| Formula | Case | Theory | Remark | Intrinsic-atomic-orbital (IAO) charge of Si (ground state) [e] |
|---|---|---|---|---|
| SiO2 on Si(111) (model 2) | Si atom (bonded to 1 O at 1.55 Å and 3 Si at 2.36 to 2.41 Å; 1.5 Å from the defect's centre; 0.7 Å into the Si from the interface) at an O dangling bond (backed by one Si) (charge -1; 0.8 Å into the amorphous SiO2 from the interface) in a stack | HSE | one small model of the interface | 0.73 |
| HfO2/SiO2 gate stack on Si0.75Ge0.25(001) biaxially strained to Si | Si atom (bonded to 1 H at 1.49 Å, 1 O at 1.68 Å, 1 Si at 2.34 Å and 1 Ge at 2.42 Å; bonded to the added H; 0.3 Å into the Si0.75Ge0.25 from the Si0.75Ge0.25/SiO2 interface at the channel's upper face) at an O vacancy with added H and OH (charge 0; 0.2 Å into the amorphous SiO2 from the Si0.75Ge0.25/SiO2 interface at the channel's upper face) in a stack | HSE | one small model of the interface; the alloy is an ordered stand-in | 0.76 |
| SiO2/4H-SiC(11-20) interface | added Si atom (bonded to 4 Si at 2.15 to 2.16 Å; 6.8 Å into the 4H-SiC from the interface) at Si on C's site (charge 0; 6.8 Å into the 4H-SiC from the interface) in a stack | HSE | one small model of the interface | -0.27 |